Computed values

1. SiHBr₂* → SiBr₂* + H* on the Si-terminated TaSi₂(101̄2) surface: r2SCAN+rVV10//rev-vdW-DF2 (remark: not checked against measurements) energy change of the surface reaction, each species adsorbed on its own -0.10 eV
2. surface step [RuO(Me-amd)]_ads → [RuO]_ads + [Me-amd]_ads on the Ru(0001) facet, Me-amd: N,N'-dimethylacetamidinate: r2SCAN+rVV10//rev-vdW-DF2 (remark: this method puts whole depositions too far uphill) energy change of the surface reaction, each species adsorbed on its own 0.19 eV
3. elementary step cyclo[CH(O)CHCH₂CHCHCH]* → cyclo[CCH(O)CHCHCHCH₂]* + H* on the Rh(211) surface: optB88-vdW//rev-vdW-DF2 (remark: not checked against measurements) energy change of the surface reaction, each species adsorbed on its own -0.18 eV
4. otherwise Cl-passivated Ge(001)-2×1 surface, reaction Si3H8(g) → Si2H5* + SiH3* (dissociative adsorption) at the two atoms of one dimer (bare Ge and bare Ge), slab model with a 2.56 nm² lateral cell: RPBE//r2SCAN+rVV10 (remark: not checked against measurements; one fragment hasn't reached its own site; other bonds change too) reaction energy ΔE, separated reactants → product 0.84 eV